Calculated properties

r2SCAN+D3(BJ)-ATM predicts that Si substituting for B in a sheet of BSe (1 in 32) (remark: doubtful) has a work function Φ of 3.17 eV.